Simulation summary

We ran r²SCAN on TcAl₂ (Fddd, #70) and found that its formation energy per atom is -0.47 eV per atom.
We ran r2SCANh on Ga₂₆SbN₂₇ (Fm3̄m, #225) and found that its formation energy per atom is -0.12 eV per atom.
We ran r2SCAN+rVV10 on La₁₆OsPd₁₅Sb₃₂ (I4̄2m, #121) and found that its formation energy per atom is -0.96 eV per atom.
When TaW (Cmmm, #65) is calculated with r2SCAN+rVV10, the formation energy per atom is -0.06 eV per atom.
When CaSn₂O₃ (Pcca, #54) is calculated with r2SCAN+rVV10, the formation energy per atom is -2.06 eV per atom.
We ran r2SCAN+rVV10 on ScSbTe3 (Pnma) and found that its formation energy per atom is -0.76 eV per atom.
We ran GGA-PBEsol on B2 YAl and found that its formation energy per atom is -0.44 eV per atom.
When PbBrF (P4/nmm) is calculated with r2SCAN+rVV10, the formation energy per atom is -1.88 eV per atom.
When CsMgI₃ (P6₃/mmc, #194) is calculated with r2SCAN+rVV10, the formation energy per atom is -1.48 eV per atom.
We ran r²SCAN on Ba₃Ti₂O₆ (I4/mmm, #139) and found that its formation energy per atom is -3.09 eV per atom.
We ran r2SCANh on ordered Hg₀.₄₃₇₅Cd₀.₀₆₂₅Zn₀.₅S (P1, #1) and found that its formation energy per atom is -0.63 eV per atom.
We ran r²SCAN on MgTi₃N (Pm3̄m, #221) (without spin polarization) and found that its formation energy per atom is -0.78 eV per atom.
We ran r²SCAN on Fe6Sn23 (Fm-3m) and found that its formation energy per atom is 0.24 eV per atom.
When Er2MgSe4 (Fd-3m) is calculated with r2SCAN+rVV10, the formation energy per atom is -1.98 eV per atom.
We ran r2SCANh on ordered Ti₃Sn₀.₇₅Ge₀.₂₅O₈ (C2, #5) and found that its formation energy per atom is -2.96 eV per atom.
When Bi₂SeS₂ (R3̄m, #166) is calculated with HSE06+D3, the formation energy per atom is -0.38 eV per atom.